DFT results

Q: What does GGA-PBEsol give for a neutral Br-on-Hg antisite in Ag2HgBr4 (I-42m) (35-atom cell, from the pure elements)?
A: The formation enthalpy is 1.70 eV.

Task: estimate the r²SCAN result for a neutral Pd vacancy (next to 4 Hf and 8 Pd) in HfFePd6 (P4/mmm) (32-atom cell, from the pure elements).
Answer: formation enthalpy 1.94 eV

Task: estimate the DFT-LDA result for the V(Ge)^× defect (site 1 of 3) in BaSi2-type SrGe2 (Ge-rich limit, 24-atom supercell) (remark: doubtful: it includes the strain energy of another functional's geometry).
Answer: formation enthalpy 1.49 eV

Task: estimate the TM result for the Cu(Al)^× defect (next to 12 Al) in CuAl7 (#1) (Al-rich limit, 32-atom supercell) (remark: doubtful: it includes the strain energy of another functional's geometry).
Answer: formation enthalpy -0.01 eV

Task: estimate the HSE result for a neutral Br vacancy (site 1 of 3) in PbGe2Br6 (R-3m) (36-atom cell, from the pure elements) (remark: doubtful: it includes the strain energy of another functional's geometry).
Answer: formation enthalpy 2.38 eV

Task: estimate the PET-OMat-S+D3(BJ) (machine-learned potential) result for a neutral Sb vacancy in Rb2CaMgSb2 (P-4m2) (24-atom cell, from the pure elements).
Answer: formation enthalpy 3.04 eV

Q: What does r²SCAN give for a neutral O vacancy (site 1 of 2) in Mg2FeTaO6 (R3) (40-atom cell, from the pure elements) (remark: not the ground state)?
A: The formation enthalpy is 5.58 eV.

Task: estimate the r²SCAN result for a neutral Zn-on-Ge antisite in Zn2SiGeP4 (I-4) (40-atom cell, from the pure elements).
Answer: formation enthalpy 1.31 eV

Q: What does r²SCAN give for the V(Na)^× defect in Na2ThAs2 (#164) (45-atom supercell, referenced to the pure elements)?
A: The formation enthalpy is 1.94 eV.

Task: estimate the r²SCAN result for the V(Sb)^× defect (next to 2 Al and 2 In) in InAl3AsSb3 (#6) (32-atom supercell, referenced to the pure elements) (remark: doubtful).
Answer: formation enthalpy 2.46 eV

Q: What does rVV10 give for the Sb(As)^× defect (next to 3 Ga and 1 In) in InGa3As3Sb (#6) (32-atom supercell, referenced to the pure elements) (remark: doubtful: it includes the strain energy of another functional's geometry)?
A: The formation enthalpy is 0.52 eV.

Q: What does r²SCAN give for the Pd(Ga)^× defect (site 1 of 3) in Ba2Pt3PdGa4 (#21) (30-atom supercell, referenced to the pure elements)?
A: The formation enthalpy is 0.59 eV.

Task: estimate the rVV10 result for the V(Se)^× defect (site 1 of 2) in Pd3Se4 (#166) (Pd-rich limit, 28-atom supercell).
Answer: formation enthalpy 1.03 eV

Q: What does GGA-PBEsol give for the V(Sn)^× defect (site 2 of 2) in Cd3ZnSn2O8 (#6) (28-atom supercell, referenced to the pure elements)?
A: The formation enthalpy is 10.91 eV.

Task: estimate the HSE result for the Li(i)^× defect in LiBa3Ru2O9 (#164) (30-atom supercell, referenced to the pure elements) (remark: doubtful: it includes the strain energy of another functional's geometry).
Answer: formation enthalpy -1.90 eV

Q: What does r²SCAN give for the V(Al)^× defect (7-fold site) in SrCu2Al3 (#63) (24-atom supercell, referenced to the pure elements)?
A: The formation enthalpy is 1.87 eV.